DFT results

1. triclinic C$_{4}$H$_{12}$O$_{10}$Sr in P$\bar{1}$, No. 2: r2SCAN+rVV10 effective mass of holes at an angle of 17° to [101] 2.7 m_0, effective mass of holes at an angle of 11° to [10$\bar{1}$] 9.2 m_0
2. rhombohedral AuSbSe$_{2}$ in R$\bar{3}$m, No. 166: r2SCAN+rVV10 calculated energy band gap 0.54 eV
3. Sc2Co2Ge in Immm: DFT-r2SCAN bulk modulus K 118 GPa
4. CoZnAs in P4/nmm: DFT-r2SCAN avg. Bader charge (Co) 0.03 e, avg. Bader charge (Zn) 0.52 e, avg. Bader charge (As) -0.54 e
5. YNiAl2 in Pnma: DFT-r2SCAN Y 4d partial density of states at the Fermi level per eV per Y atom 0.60, Ni 3d partial density of states at the Fermi level per eV per Ni atom 0.27, Al 3p partial density of states at the Fermi level per eV per Al atom 0.24
6. triclinic C$_{12}$H$_{24}$MnN$_{10}$O$_{8}$ in P$\bar{1}$, No. 2: r2SCAN+rVV10 shifted to the HSE06 gap static refractive index n(0) 1.65, optical permittivity ε$_{opt}$ 2.74, refractive index at a wavelength of 589 nm 1.68, zero-frequency electronic birefringence Δn(0) 0.329, birefringence at a wavelength of 589 nm 0.361, V-number 33
7. Mg2ZnGa5 in Pbam: DFT-r2SCAN real permittivity ε′ at 633 nm -47, Im(ε) at 633 nm 20
8. trigonal CaMgPt$_{2}$Ga$_{2}$ in P$\bar{3}$m1, No. 164: DFT-r2SCAN imaginary dielectric function ε$_{2}$ (interband only) at 0.5 eV 18, imaginary dielectric function ε$_{2}$ (interband only) at 0.75 eV 21, imaginary dielectric function ε$_{2}$ (interband only) at 1 eV 22, imaginary dielectric function ε$_{2}$ (interband only) at 1.25 eV 11, imaginary dielectric function ε$_{2}$ (interband only) at 1.5 eV 12, imaginary dielectric function ε$_{2}$ (interband only) at 2 eV 12
9. tetragonal Tl$_{3}$Cu$_{2}$Br$_{4}$Cl$_{2}$ in I4/mmm, No. 139: DFT-HSE06 maximum absolute site-projected moment within Cu spheres 0.27 μ_B
10. tetragonal ordered Ta$_{0.875}$Nb$_{0.125}$ in I4/mmm, No. 139: DFT-r2SCAN λ$_{dip}$ (reflectance) 550 nm, reflectance at the dip minimum 36 %
11. La3Au4Si2 in C2/m: DFT-r2SCAN average volume per atom 23.7 Å³/atom
12. Sr2MnPt4Ga3 in P-4m2: DFT-r2SCAN DOS at the Fermi level 0.46 per eV per atom